First-principles data

When Li4Au2SnPb in R3m, #160 (in the unit cell of Li4Au2GaPb) is calculated with r2SCAN, the D(E) averaged from about 0.2 eV below to about 0.2 eV above EF is 0.233 states/eV per atom. When V2CGe in P63/mmc is calculated with PBEsol, the D(E) averaged from about 0.2 eV below to about 0.2 eV above EF is 0.668 states/eV per atom. When SrZrGe2Si2 in Imm2, #44 is calculated with PBEsol, the D(E) averaged from about 0.2 eV below to about 0.2 eV above EF is 0.371 states/eV per atom. When TiVSi2 in Immm, #71 is calculated with PW91, the D(E) averaged from about 0.2 eV below to about 0.2 eV above EF is 0.636 states/eV per atom and the mean carrier speed at the Fermi energy is 4.121 10⁵ m/s.